[r2SCAN] Rh2 Si4 Y1 (#62): Rh–Si nearest-neighbor distance = 2.43 Å, Y–Si nearest-neighbor distance = 2.86 Å
[r2SCAN] Ga4 Ru5 Ti1 (#123): spectral reflectance R(λ) at 450 nm = 47 %, spectral reflectance R(λ) at 550 nm = 43 %, spectral reflectance R(λ) at 633 nm = 37 %, spectral reflectance R(λ) at 650 nm = 38 %
[r2SCAN] Mg3Ag4In2Ga2 (P-3m1): size of the Ga NMR quadrupolar coupling CQ = 15.2 MHz, highest ν_NQR(Ga) = 7.59 MHz
[r2SCAN+rVV10] Bi1 In2 Sn2 (#139): hyperbolic spectral bandwidth Δ(ħω) = 0.00 eV, absorptive part ε2 of the interband dielectric function averaged from 800 to 2500 nm = 74